DFT results

Task: estimate the r²SCAN result for Ga12 Ni1 Pr2 (P4/nbm, No. 125) (remark: 4f moments left out).
Answer: net moment 0.00 μB per atom

Task: estimate the r²SCAN result for Ba3Ga3N5 (C2/c).
Answer: bulk modulus 85 GPa

Task: estimate the r²SCAN result for the (101) surface of AgSbTe (C2/m).
Answer: surface energy 0.20 J/m²

Q: What does r²SCAN give for B2 Ba1 O6 Zr1 (R$\bar{3}$, No. 148)?
A: The bulk modulus is 97 GPa.

Q: What does r²SCAN give for α-quartz BeF$_{2}$ (P3$_{1}$21, No. 152)?
A: The net moment is 0.00 μB per atom.

Task: estimate the r²SCAN result for a (0001)-oriented surface of Cu2 Li1 P2 Tb1 (P$\bar{3}$m1, No. 164).
Answer: adsorption energy of whole NH3 in r2SCAN -0.71 eV

Q: What does r2SCAN+rVV10 give for MgHgSe2 (I-42d)?
A: The volume is 27.4 Å³ per atom.

Q: What does DD-r2SCANH with spin-orbit coupling give for Sb3 Se6 Y1 (P2$_{1}$/m, No. 11)?
A: The calculated band gap is 1.00 eV.

Q: What does r2SCAN, harmonic give for Au2 Ge2 Li1 Na1 (Imm2, No. 44)?
A: The lowest optical phonon at Γ (negative if imaginary) by r2SCAN is 51 cm⁻¹, the highest phonon at Γ without the LO shift by r2SCAN is 226 cm⁻¹, the lowest phonon among the waves that double the cell (negative if imaginary) by r2SCAN is 36 cm⁻¹, the most imaginary phonon (negative, or 0 if there is none) by r2SCAN is 0 cm⁻¹, the top of the phonon spectrum by r2SCAN is 234 cm⁻¹ and the mean phonon frequency by r2SCAN is 138 cm⁻¹.

Task: estimate the the study of doping limits (r2SCAN, against HSE06's band edges) result for Al6 O13 Sr4 (I$\bar{4}$3m, No. 217).
Answer: n-type doping limit below the conduction-band bottom -0.86 eV

Q: What does r2SCAN+rVV10 give for Mg2SnSe4 (I-4)?
A: The net moment is 0.00 μB per atom.

Q: What does r²SCAN give for a (113)-oriented surface of Ga5 Ni1 Sc1 (P4/mmm, No. 123) (no spin)?
A: The work function is 4.20 eV.